{"compound": "F-terminated m-ZrO2(-111) (18.0 F nm⁻²)", "system": "reaction Zr* + 4 F* + 4 NH3(g) → Zr vacancy + Zr(NH2)4(g) + 4 HF(g) at a top Zr atom (originally bonded to 6 F; already out on the surface, 6.4 Å from its lattice site), in a rebuilt form of the surface, 1.33 nm² cell", "method": "ωB97M-V//r2SCAN+rVV10", "remark": "r2SCAN+rVV10 missed its lab check on which materials etch; the surface has many rebuilt forms, and lower ones may exist; the surface is metastable, as it has a lower form", "energy of the overall reaction per atom removed [eV]": 7.65}